{"compound": "polar o-phase (Pca21) HfO₂ (011) film with 4 layers of metal ions and vacuum on both sides", "system": "polar axis c, bare", "method": "r2SCAN on r2SCAN+rVV10 geometries", "remark": "not checked against measurements", "energy of the crystal that it was cut from relative to the bulk monoclinic (P21/c) phase [meV per cation]": 61.7}
{"compound": "T-phase (P42/nmc) Hf₀.₅Zr₀.₅O₂ (112) film with 8 layers of metal ions and vacuum on both sides", "system": "indexed on a 3.6 × 3.6 × 5.2 Å cell, Hf and Zr in alternate planes, bare", "method": "HSE06 on r2SCAN+rVV10 geometries", "remark": "not checked against measurements", "energy of the crystal that it was cut from relative to the bulk monoclinic (P21/c) phase [meV per cation]": 124.8}